Computed values

A neutral Pt-site vacancy (V_Pt) (site 2 of 4) in monoclinic Pt₄S₂Se₃Te₃ (Pm) (24-atom cell, from the pure elements) was studied in PET-MAD-S 1.6 (machine-learned potential) (remark: doubtful: it relaxed to a cell whose proportions differ from the given one's by over 8%), where its formation energy equals 3.04 eV.
Within OFR2, a neutral Nb antisite on the Au site (Nb_Au) in tetragonal NbAu₂ (I4/mmm) (27-atom cell, Nb-rich) (remark: doubtful: it includes the strain energy of another functional's geometry) is found to have a formation energy of -0.09 eV.
Within AM05, a neutral Mg-site vacancy (V_Mg) in tetragonal MgHgTe₂ (P-4m2) (32-atom cell, from the pure elements) (remark: doubtful: it includes the strain energy of another functional's geometry) is found to have a formation energy of 3.14 eV.
Within PET-OMat-S (machine-learned potential), a neutral Sr-site vacancy (V_Sr) in orthorhombic SrMg₂Pd (Cmcm) (32-atom cell, from the pure elements) is found to have a formation energy of 2.00 eV.